compound  symmetry  system  functional  result
monoclinic InGaBSb3  Cc  -  PET-MAD-S 1.6 (machine-learned potential)  frequency of the lowest Γ-point optical mode (negative values denote imaginary frequencies) 52.46 cm⁻¹
monoclinic ordered Cs0.5K0.5HS  Pm  +1% biaxial strain in the (100) plane  PBEsol  frequency of the lowest Γ-point optical mode (negative values denote imaginary frequencies) 34.35 cm⁻¹; average high-frequency dielectric constant 2.966; direction-averaged n(0) 1.722
rhombohedral ordered Si0.5Sn0.5  R-3m  -  r2SCAN  frequency of the lowest Γ-point optical mode (negative values denote imaginary frequencies) 30.75 cm⁻¹
tetragonal LaTiRh2Zn  I-4m2  on the lattice of LaTiPt2Zn  r2SCAN  frequency of the lowest Γ-point optical mode (negative values denote imaginary frequencies) 75.64 cm⁻¹